According to r²SCAN, AgO in I41/a has a low-frequency dielectric constant of 22.

According to r²SCAN, half-Heusler ZrIrSb has a low-frequency dielectric constant of 21.

At the r²SCAN and r²SCAN+rVV10 level, Bi1 Rb1 S2 in No. 166 shows a low-frequency dielectric constant of 42.

According to r²SCAN, Be1 Cu1 Ga1 Se3 in No. 8 has a low-frequency dielectric constant of 10.

According to r²SCAN, paralstonite BaCa(CO3)2 has a low-frequency dielectric constant of 8.

According to r²SCAN+U and HSE06, CaWF6 in R-3 has a low-frequency dielectric constant of 5.

According to r²SCAN+U and HSE06, CoFe2(PO4)3 in R-3c has a low-frequency dielectric constant of 13.

According to r²SCAN and HSE06, Ca4 O19 Ru6 in No. 197 has a low-frequency dielectric constant of 24.

At the r²SCAN level, Cs2 Ga1 Li3 O4 in No. 72 shows a low-frequency dielectric constant of 12.

At the r²SCAN and r²SCAN+rVV10 level, BiSe2 in C2/m shows a low-frequency dielectric constant of 42.

At the r²SCAN and r²SCAN+rVV10 level, Rb1 Se2 Tb1 in No. 166 shows a low-frequency dielectric constant of 11.

At the PBEsol+U level, La2NiO4 in I4/mmm shows a low-frequency dielectric constant of 50.